DFT results

NaNO3 (#63)
functional: r2SCAN
formation energy per atom: -0.93 eV per atom
experiment: NaNO3 (R-3c): formation enthalpy -466.68 kJ/mol (298 K)

Mo4As2S11 (P3)
functional: r2SCAN+rVV10
formation energy per atom: -0.71 eV per atom

NaNi2S2 (#139)
functional: r2SCAN+rVV10
formation energy per atom: -0.64 eV per atom

MgThF6 (#225)
functional: r2SCAN
formation energy per atom: -4.13 eV per atom

AlCrO3 (#11)
functional: r2SCAN+U
formation energy per atom: -2.84 eV per atom

Lu4Co3 (I-43d)
functional: r2SCAN
formation energy per atom: 0.06 eV per atom

Ba2PdP2 (#71)
functional: r2SCAN
formation energy per atom: -1.11 eV per atom

LuAgGa (P-62m)
functional: r2SCAN
formation energy per atom: -0.43 eV per atom

Li5CuSe3 (#156)
functional: HSE06
formation energy per atom: -1.20 eV per atom

Ba2CuPdO4 (#51)
functional: r2SCAN+rVV10
formation energy per atom: -1.84 eV per atom

TlMgCl3 (#62)
functional: r2SCAN
formation energy per atom: -1.80 eV per atom

Sc2ZrAs2Se2 (#160)
functional: r2SCAN+rVV10
formation energy per atom: -1.56 eV per atom

NiFeF6 (P4/mmm)
functional: r2SCAN+U
formation energy per atom: -2.18 eV per atom

KCaMnO4 (#8)
functional: r2SCAN+U
formation energy per atom: -2.16 eV per atom

Gd2Cl7 (#1)
functional: r2SCAN
formation energy per atom: -2.18 eV per atom

(NO2)VF6 (#65)
functional: r2SCAN+rVV10
formation energy per atom: -2.05 eV per atom

Li3AgC4 (#12)
functional: r2SCAN
formation energy per atom: 0.19 eV per atom

KMn2PTe (#107)
functional: r2SCAN+rVV10
formation energy per atom: -0.77 eV per atom

TlLuCo2O6 (#26)
functional: r2SCAN
formation energy per atom: -1.79 eV per atom

Nb2GaN (#194)
functional: r2SCAN
formation energy per atom: -0.81 eV per atom

CrSbTe (#198)
functional: r2SCAN+rVV10
formation energy per atom: -0.26 eV per atom

Li3TaO4 (#13)
functional: PBE
formation energy per atom: -2.50 eV per atom

BaBiBS4 (C2/m)
functional: PBE
formation energy per atom: -0.95 eV per atom

SbSCl7 (#42)
functional: r2SCAN+D4
formation energy per atom: -0.63 eV per atom